Simulation summary

* AuNi (space group #221), fixed PdAu cell: WC (remark: doubtful) net spin moment 0.18 Bohr magnetons per atom
* CrLa$_{2}$MgO$_{6}$ (space group #148), -1.6% (0001) biaxial strain: WC net spin moment 0.20 Bohr magnetons per atom
* NiPtCo$_{6}$ (space group #25): DFT (r2SCAN) net spin moment 1.50 Bohr magnetons per atom
* Ni$_{4}$Fe$_{3}$Co (space group #123): DFT (PBEsol) net spin moment 1.47 Bohr magnetons per atom
* CdCePO (space group #166): BEEF-vdW net spin moment 0.25 Bohr magnetons per atom
* Mn$_{2}$GeAl (space group #123): HLE17 net spin moment 1.46 Bohr magnetons per atom
* Cu$_{5}$PtCo (space group #160), +2.4% (0001) biaxial strain: DFT (PBEsol) net spin moment 0.22 Bohr magnetons per atom
* Fe6ZnGe (space group P4/mmm): DFT (r2SCAN) net spin moment 1.84 Bohr magnetons per atom